Task: estimate the RPBE//r²SCAN+rVV10 result for the clean Rh(111) surface after uptake of 12.1 O atoms/nm² (0.75 nm² slab cell) (remark: a rebuilt layer, which a real surface needn't reach; r2SCAN+rVV10 missed its lab check on level shifts; r2SCAN+rVV10's magnetism here may be an artefact).
Answer: WF 6.11 eV and work-function difference, modified minus unmodified surface 1.12 eV

Q: What does HSE06 ΔSCF on r²SCAN geometries give for an In atom (neighbours O at 2.13, 2.14, 2.16, 2.19, 2.19 and 2.62 Å; nearest metal Ga at 3.04 Å; 1.94 Å from the defect) at an O vacancy (charge +2; the missing O was bonded to 1 In and 2 Ga; nearest metals In at 1.9 Å, Ga at 2.5 Å, Ga at 2.6 Å, Ga at 3.0 Å and Ga at 3.3 Å) in amorphous InGaZnO_x (In/Ga/Zn molar ratio 2/3/1) (remark: not checked against measurements; a learned potential made the glass; without the cell's charged background, about 0.2 eV higher per unit of positive charge)?
A: The indium 3d core-level binding energy minus its mean value in the film without defects is 0.52 eV.

Q: What does harmonic transition-state theory on RPBE//rev-vdW-DF2 give for the reaction Si2H6* → 2 SiH3* on Ni-terminated δ-Ni2Si(100) (axes b < a < c) precovered with 5.7 Cl per nm² (slab cell with a surface area of 1.05 nm²) (remark: the layer rearranges into a higher form than its reference, and a lower one may exist; it may split as it lands; a lower path, on which other bonds change too, may exist)?
A: The log10 of the forward rate constant in s⁻¹ at 200 °C is -3.1, the log10 of the forward rate constant in s⁻¹ at 300 °C is -0.4 and the log10 of the forward rate constant in s⁻¹ at 400 °C is 1.4.

Q: What does optB88-vdW//rev-vdW-DF2 give for the reaction H2O* + O* → 2 OH* on Ru(10-15) precovered with 8.9 O per nm² (1.35 nm² cell) (remark: the same calculation in rev-vdW-DF2 missed its lab check on clean surfaces' barriers; the layer rearranges into a higher form than its reference, and a lower one may exist; the search may have missed a lower arrangement of the layer)?
A: The energy barrier measured from the isolated adsorbed reactants is 0.43 eV, the transition-state energy relative to the separately adsorbed products is 0.53 eV and the coverage-induced shift of the transition-state energy from its clean-surface value, both relative to the gas phase is 1.04 eV.

Q: What does HSE06 on r²SCAN geometries give for MgZnO2 (Pmc21) with Ta on 6.25% of the Mg sites (1.3×10²¹ cm⁻³) (ordered alloy, periodic array of neutral dopants, at the undoped r2SCAN lattice, site symmetry 1, no spin-orbit coupling) (remark: not checked against measurements; another form is close in energy, and other methods may prefer it)?
A: The scattering potential of the dopant for conduction electrons (product of cell volume and r.m.s. matrix element, wave vector change 0.74 Å⁻¹, 1.26 eV from the band edge) is 110 eV Å³.

Q: What does r²SCAN+rVV10 give for HfO2:Sc (Pca2₁, 12.5% cation-site substitution, 3.12% of O sites vacant for charge balance) ((001)-oriented film at 0% epitaxial strain, biaxial, one Hf28Sc4O62 special quasirandom structure, uniform switching through the Pbcm phase, oxygen ions passing through the cation planes) (remark: this method missed its lab check; real films switch at far lower fields)?
A: The intrinsic coercive field from the maximum slope of the switching path, forward is 16.9 MV/cm and the intrinsic coercive field from max. dE/dP along the path, backward switching is 16.3 MV/cm.

Task: estimate the LAK on r²SCAN geometries result for an O atom (bonded to 3 In; to 4 In without the defect; 2.40 Å from the defect) at an O vacancy holding two H (charge +2; as one H on metal and a hydroxyl; the missing O was bonded to 2 In, 1 Ga and 1 Zn; nearest metals Zn at 1.8 Å, Ga at 1.9 Å, In at 2.8 Å, In at 2.8 Å and In at 3.2 Å) in amorphous InGaZnO_x (In/Ga/Zn molar ratio 3/2/1) (remark: such values missed their lab check; a learned potential made the glass; the sign means little, as η is near 1).
Answer: C_Q(¹⁷O) -4.40 MHz

Task: estimate the PBEsol result for the band of the symmetric N-C stretch of CH3 bonded to N (4 modes per cell) at the reacting site after the step Hf(NMe2)4 → Hf(NMe2)3* + NMe2* on pristine Ir(111) slab (1.0 nm² per periodic cell) (remark: such values missed their lab check in r2SCAN+rVV10; the product may have lower forms).
Answer: intensity-weighted average harmonic wavenumber 955 cm-1

Task: estimate the result of a mean-field microkinetic model on RPBE//rev-vdW-DF2 (worse than guessing on published processes) for thermal ALD of IrSi on Si-terminated IrSi(011) (axes b < a < c) from Ir(EtCp)(cod), then Si3H8 (doses: 10 Pa for 2 s then 100 Pa for 10 s, with 5 s purges, cod: 1,5-cyclooctadiene) (remark: this model missed its lab check; growth from the precursor alone may be false; the model has no sink for the precursor's carbon, so any that stays limits growth; no growth of IrSi; that may be false, as this functional puts deposition too far uphill).
Answer: net GPC (Si, 200 °C) 0.0055 atoms/nm²

Q: What does LAK on r²SCAN geometries give for 1.4×10²¹ cm⁻³ Zn-doped InAlP2 (P-4m2 host, In-site dopant fraction 12.5%) (ordered alloy, neutral dopants in a periodic supercell, undoped r2SCAN lattice parameters, without SOC) (remark: the same calculation in HSE06 missed its lab check)?
A: The rigid-band optical effective mass of the undoped host along the c axis at the same hole density is 0.758 m₀ and the m*_opt ⊥ c (rigid-band model of the undoped host at the same hole density) is 0.720 m₀.

Q: What does HSE06 give for B-site Mg (Mg(B)) in BN [F-43m] (charge +1, spin 1, about C3v symmetry, nucleus: Mg with 4 N at 1.82 to 1.85 Å, part of the defect, 1.85 Å from the atom with the most spin) (remark: probably depends on the cell's size)?
A: The ²⁵Mg quadrupolar coupling constant CQ is -14.5 MHz, the electric field gradient asymmetry parameter is 0.00, the local spin population from Voronoi analysis is 0.043 electrons, the site-projected net spin of s character (PAW sphere) is -0.009 electrons, the l = 1 component of the spin population in the atom's PAW sphere is 0.029 electrons and the d-orbital spin population in the atom's PAW sphere is 0.019 electrons.

Q: What does HSE06 on r²SCAN geometries give for Ti-doped 3C-SiC (F-43m) with 3.12% of the Si sites substituted (1.5×10²¹ cm⁻³) (neutral dopants on a regular lattice, r2SCAN cell of the dopant-free crystal, SOC off) (remark: not checked against measurements)?
A: The v_doped/v_undoped (conduction band velocity, supercell folding corrected, at the filling level for one electron per dopant) is 0.91, the unfolded CB spectral weight at EF assuming 1 e⁻ per dopant is 88 %, the titanium admixture in the conduction band at the level reached if each dopant gave one electron is 14 % and the site-projected conduction-band weight (replaced atom, before doping, at the level reached with one electron per dopant) is 2.2 %.

Q: What does HSE06 on r²SCAN+rVV10 geometries give for Na and Ga co-doped wurtzite ZnO (16.7% and 16.7% of cation sites, respectively) (fully relaxed, one Zn32Na8Ga8O48 SQS, uniform switching through the layered hexagonal (P6_3/mmc) structure) (remark: not checked against measurements)?
A: The activation barrier for ferroelectric switching is 88.8 meV per formula unit.

Task: estimate the r2SCAN result for an extra Ag atom in amorphous Zn2SiO4 (charge +2, Fermi level at mid-gap, mean over cells' lowest sites) (remark: not checked against measurements; a learned potential made the glass).
Answer: solution energy relative to bulk Ag 1.97 eV and solution energy with a gas-phase Ag atom as reference -0.90 eV

Q: What does PBEsol on HSE06 geometries give for a Sb–Zn defect pair (Sb(Sn)–Zn(Sn)) in rutile SnO2 (charge 0, spin 1/2, about Cs symmetry, nucleus: Sn with 6 O at 2.01 to 2.08 Å, 4.69 Å from the atom with the most spin) (remark: the isotropic part lacks core polarization)?
A: The isotropic component of the tin-119 hyperfine tensor is 35.9 MHz and the A_dip(¹¹⁹Sn) (A∥ = A_iso + 2A_dip) is 0.42 MHz.

Q: What does HSE06 give for a V_O–2H complex near the HfO2/GaN(0001) interface (depth 0.8 Å in a-HfO2 from interface 1 with the Ga face (0001) of GaN) (remark: one site in one model; includes a wider rearrangement of the stack; a lower structure may be missing; not checked against measurements)?
A: The binding energy (positive if bound) relative to 2 separate atoms of interstitial H 4.6 Å into the amorphous HfO2 (Fermi level at mid-gap of GaN) is -0.67 eV.